Calculated properties

With BEEF-vdW + harmonic transition-state theory on rescaled rev-vdW-DF2 geometries and vibrations, we obtain for outward migration of oxygen at the Si/Ti-terminated (210) surface of TiSi (axes b < c < a, the most weakly bound atom of an adsorbed layer of 10.3 O atoms/nm² (10 per cell), with the others left on the surface, from its most stable site up to 2.15 Å deep to that on the surface) (remark: not checked against measurements) a log10 k (k in s⁻¹) at 200 °C of 3.5, a log10 k (k in s⁻¹) at 300 °C of 5.2 and a log10 k (k in s⁻¹) at 400 °C of 6.4. With r²SCAN+rVV10, we obtain for cubic zinc-blende ZnS with 25% of the cations substituted by Ca (fully relaxed, single Zn36Ca12S48 SQS) an average Bader charge of Zn of 0.96 e, an average Bader charge of Ca of 1.51 e and an average Bader charge of S of -1.10 e.